Computed values

According to LAK on r2SCAN geometries, an O atom (bonded to 1 Ga and 2 Zn; 2.66 Å from the defect) at an O vacancy (charge +2; the missing O was bonded to 1 In and 3 Zn; nearest metals In at 2.0 Å, Zn at 2.0 Å, Zn at 2.3 Å, Zn at 3.1 Å and Zn at 3.2 Å) in amorphous InGaZnO4 with a low mass density of 4.75 g cm⁻³ (remark: such values missed their lab check; a learned potential made the glass) has a ¹⁷O quadrupolar coupling constant C_Q of 5.36 MHz.